| formula | space group | system | theory | remark | result |
|---|---|---|---|---|---|
| AgIrO<sub>8</sub>S<sub>2</sub> | C2/m, monoclinic | native Ir interstitial (Ir<sub>i</sub>) | r2SCAN with HSE06 band edges | further charges may be stable | transition level above valence band (+3/+2) 0.07 eV; transition level below conduction band (+3/+2) 3.56 eV; transition level above valence band (+2/0) 0.23 eV; transition level below conduction band (+2/0) 3.40 eV; transition level above valence band (0/-1) 3.02 eV; transition level below conduction band (0/-1) 0.61 eV |
| ordered Mg<sub>0.25</sub>Cd<sub>0.25</sub>Zn<sub>0.5</sub>Se | I-42m, tetragonal | substitutional Al impurity at the Zn site (Al<sub>Zn</sub>) | HSE06 | - | transition level above valence band (+1/0) 2.40 eV; transition level below conduction band (+1/0) 0.03 eV |
| cubic diamond (carbon) | - | P–H complex (P<sub>C</sub>–H<sub>i</sub>) | HSE06 | P_C–H_i(+2) is lower with its parts further apart | transition level above valence band (+2/+1) 0.56 eV; transition level below conduction band (+2/+1) 4.75 eV |
| beta-gallia | C2/m, monoclinic | Be–Mg complex (Be<sub>Ga</sub>–Mg<sub>Ga</sub>) | r²SCAN | - | transition level above valence band (0/-1) 0.31 eV; transition level above valence band (-1/-2) 0.90 eV |
| ordered Ga<sub>0.5</sub>Al<sub>0.5</sub>P | P-4m2, tetragonal | vacancy on the Ga sublattice (V<sub>Ga</sub>) | r2SCAN with HSE06 band edges | further charges may be stable | transition level above valence band (-2/-3) 1.71 eV; transition level below conduction band (-2/-3) 0.58 eV |
| CaGe<sub>4</sub>O<sub>9</sub> | C2, monoclinic | substitutional Al impurity at the Ge site (Al<sub>Ge</sub>), multiplicity 4, Wyckoff letter c, fractional position 0.22, 0.29, 0.32 | HSE06 | - | transition level above valence band (0/-1) 1.09 eV; transition level below conduction band (0/-1) 4.07 eV |
| Li<sub>2</sub>GeO<sub>3</sub> (lithium metagermanate) | Cmc2<sub>1</sub>, orthorhombic | substitutional Al impurity at the Ge site (Al<sub>Ge</sub>) | r2SCAN with HSE06 band edges | - | transition level above valence band (+1/0) 0.56 eV; transition level below conduction band (+1/0) 5.11 eV; transition level above valence band (0/-1) 1.81 eV; transition level below conduction band (0/-1) 3.86 eV |
| ordered Mg<sub>0.25</sub>Cd<sub>0.5</sub>Zn<sub>0.25</sub>Se | I-4, tetragonal | vacancy on the Zn sublattice (V<sub>Zn</sub>) | r2SCAN+rVV10 with HSE06 band edges | further charges may be stable | transition level above valence band (+2/0) 0.40 eV; transition level below conduction band (+2/0) 1.83 eV; transition level above valence band (-1/-2) 1.17 eV; transition level below conduction band (-1/-2) 1.06 eV |